First-principles data

With GGA-PBEsol, we obtain for HgZn5Se6 [P3m1] a shear modulus (VRH average) of 24.92 GPa, a Young's modulus (Voigt–Reuss–Hill average) of 65.89 GPa, a stiffness matrix element C11 of 94.85 GPa, a stiffness matrix element C12 of 46.81 GPa and a stiffness matrix element C13 of 39.23 GPa.